First-principles data

α-alumina in R3̄c, Ca atom occupying an Al lattice site, charge +1, spin 1, about C1 symmetry, nucleus: Al with 6 O at 1.80 to 2.12 Å, 2.12 Å from the atom with the most spin
functional: HSE06
remark: the isotropic part lacks core polarization
aluminum-27 A-tensor principal value closest to zero: -12.0 MHz
intermediate-magnitude principal component of A(²⁷Al): -12.8 MHz
²⁷Al principal hyperfine constant A_ii (largest in magnitude): -13.1 MHz

wurtzite AlN in P63mc, W on Al's site, charge +2, spin 1/2, about Cs symmetry, nucleus: Al with 4 N at 1.85 to 1.94 Å, 3.21 Å from the atom with the most spin, mean of 2 alike
functional: HSE06
remark: the isotropic part lacks core polarization
aluminum-27 A-tensor principal value closest to zero: 20.9 MHz
intermediate-magnitude principal component of A(²⁷Al): 21.2 MHz
²⁷Al principal hyperfine constant A_ii (largest in magnitude): 27.6 MHz